Calculated properties

Compound & Case & Method & Remark & Vertical level above valence band of Al0.25Ga0.75N (charge +1 to 0) [eV] & Relaxation energy after the vertical transition (charge +1 to 0) [eV] & Vertical level above valence band of Al0.25Ga0.75N (charge 0 to +1) [eV] & Relaxation energy after the vertical transition (charge 0 to +1) [eV] & Mass-weighted displacement ΔQ between the charge states (+1/0) [amu^½ Å] \\
\hline
a Ga vacancy near the interface of Si3N4 on the polar faces of Al0.25Ga0.75N & 3.9 Å into the Al0.25Ga0.75N from interface 2, the N face, (000-1), of Al0.25Ga0.75N against Si3N4, at a site bonded to 4 N & hybrid DFT (HSE06) & one site in one model; this method missed its lab check & 1.68 & 0.56 & 0.58 & 0.54 & 2.0 \\